α-quartz O2Si (space group P3_221, No. 154), Ir_i defect, charge 0, spin 1/2, about C1 symmetry, nucleus: Si with 4 O at 1.64 to 2.03 Å and 1 Ir at 2.25 Å, 2.25 Å from the atom with the most spin; HSE06; Voronoi spin population of the atom -0.016 electrons; spin-up minus spin-down s occupation in the atom's PAW sphere -0.004 electrons; atomic p spin population ρp (PAW sphere) -0.006 electrons; d contribution to the site's PAW-sphere spin magnetisation -0.002 electrons
TiN(100) slab, bare before N was replaced by 2 O at 5.6 per nm², recoil ejection of TiO from the surface, kick along the outward normal to the group TiO as a whole with ligands that it shared with its neighbours, which has 1 Ti-N, 3 Ti-O and 1 O-Ti bonds to the surface and whose Ti is outermost, 0.71 nm² cell at 0 K, one trajectory after a recoil of 13.4 eV; r2SCAN molecular dynamics; E_kin,⊥(TiO) at t = 92.98 fs 1.20 eV; E_kin,⊥(TiO) at t = 124.52 fs 0.54 eV
AlSb (space group F-43m, No. 216), cleavage along the (111) plane, cut between atomic planes 2.67 Å apart, with Al outermost on one side and Sb on the other; PBEsol on rescaled r2SCAN geometries (remark: not checked against measurements; the clean faces are a reconstruction, which may need heat to form; may depend on the slab's thickness); relaxed work of separation W_sep in the 1×1 surface cell (both surfaces combined) 1.808 J m-2
otherwise clean Si0.5Ge0.5(001)(2×1) of an unrelaxed epilayer lattice-locked to silicon, −2.0% biaxial strain, reaction GaCH3* → Ga* + CH3* (decomposition of an adsorbed fragment; the group's CH3 moves to a surface Ge atom that is bonded to its site) bridging neighbouring atoms of two dimers in one row (Si and Si), 2.36 nm² cell; transition-state theory on rev-vdW-DF2//r2SCAN+rVV10 (remark: r2SCAN+rVV10 missed its lab check on barriers; one random arrangement of the alloy; the reference surface relaxed to a lower form); log10 k (k in s⁻¹) at 400 °C 5.5; log10 k (k in s⁻¹) at 600 °C 7.2; log10 k (k in s⁻¹) at 800 °C 8.2; log10 k (k in s⁻¹) at 1000 °C 9.0
B4 OZn, Ru_Zn defect, charge +2, no free-carrier scattering, 1e20 defects/cm³, 300 K, relaxation-time approximation; r2SCAN + T-matrix and Boltzmann transport (remark: this method missed its lab check on dopants that give free carriers; the defect's scattering is probably a little low); phonon frequency at 50% cumulative lattice thermal conductivity 2.3 THz; phonon mean free path (MFP) at which cumulative κ reaches 50% of the total 55 nm
HfZrO4 (space group Pc), Au on Hf's site, polar orthorhombic phase, Hf and Zr in alternate (001) planes, charge -2, spin 1/2, about C1 symmetry, nucleus: O with 1 Hf at 2.01 Å, 1 Zr at 2.10 Å and 1 Au at 2.16 Å, 2.16 Å from the atom with the most spin; HSE06; atomic p spin population ρp (PAW sphere) 0.095 electrons
HfO2:Y (Pca2₁, 6.25% cation-site substitution, 1.56% of O sites vacant for charge balance), (001) film at +1% biaxial strain, one quasi-random Hf30Y2O63 cell, uniform polarization reversal with oxygen crossing the cation planes, through Pbcm; HSE06 on r2SCAN+rVV10 geometries; computed electronic band gap (at the transition state) 4.8 eV
AlCV2 (space group P6_3/mmc, No. 194), bound B–vacancy pair, with the vacancy on the V site,, B next to 3 C; RPBE on rescaled r2SCAN geometries (remark: not checked against measurements); interstitial B–vacancy binding energy without zero-point correction (positive = attractive) 1.87 eV; vacancy trap binding energy for the boron interstitial (attraction positive, r2SCAN ZPVE included) 1.84 eV
amorphous In-Ga mixed oxide with a molar In-to-Ga ratio of 1:5, O atom (of those within 4 Å) whose 1s level changes most at an O vacancy holding one H (charge +1); LAK ΔSCF on r2SCAN geometries (remark: not checked against measurements; a learned potential made the glass; without the cell's charged background, about 0.2 eV higher per unit of positive charge; some sites aren't minima in HSE06; some sites include a lasting rearrangement of the glass); site-averaged O 1s CLS (24 sites, site BE minus mean O BE in the defect-free film) 0.28 eV; O 1s chemical shift with respect to the average O 1s binding energy in the defect-free film, lowest of 24 sites -0.51 eV; XPS binding-energy shift of O 1s from the oxygen average in the defect-free film (highest value among 24 sites) 0.86 eV; avg. ΔBE(O 1s) (11 sites bonded to 3 Ga, vs. mean O BE of the defect-free film) 0.27 eV; ΔEB(O 1s) averaged over the 10 sites with a first coordination shell of 1 In and 2 Ga, measured from the mean O value in the film without defects 0.28 eV
perovskite (SrHfO3)_8 containing 1 substitutional Zn at Sr positions, stress-free, space group Pm, pseudocubic axes a ≤ b ≤ c; PBEsol on r2SCAN+rVV10 geometries (remark: not checked against measurements); average Born effective charge of Hf along the a axis 5.78 e; mean Born effective charge Z*bb of Hf 5.57 e; mean Born effective charge Z*cc of Hf 5.65 e; average Born effective charge of O along the a axis -2.75 e; mean Born effective charge Z*bb of O -2.67 e; mean Born effective charge Z*cc of O -2.70 e
an extra Ir atom in amorphous LaAlO3, charge -1, Fermi level at mid-gap, mean over cells' lowest sites; PBEsol on r2SCAN geometries (remark: not checked against measurements; a learned potential made the glass); dissolution energy relative to bulk Ir 3.57 eV; solution energy relative to an isolated Ir atom -4.81 eV
amorphous In2O3, O atom (neighbours In at 2.11 Å (which has 5 O), In at 2.14 Å (5 O), In at 2.33 Å (6 O), In at 2.39 Å (6 O); 2.53 Å from the defect) at an O vacancy (charge +2; the missing O was bonded to 3 In; nearest metals In at 2.3 Å, In at 2.3 Å, In at 2.6 Å, In at 3.0 Å and In at 3.5 Å), 1 eV broadening, energy scale calibrated to ZnO's measured peak; r2SCAN with a full core hole (remark: such values missed their lab check; a learned potential made the glass; includes a lasting rearrangement of the glass); E_onset (O K-edge, σ = 0.25 Mb) 530.79 eV; O K-edge XAS centroid (528–548 eV) 538.20 eV; energy of the 1st of 3 peaks in the oxygen K-edge X-ray absorption spectrum 534.1 eV; O K-edge absorption peak energy (2nd of 3 peaks) 539.0 eV; E_peak (O K-edge absorption, peak 3 of 3) 542.4 eV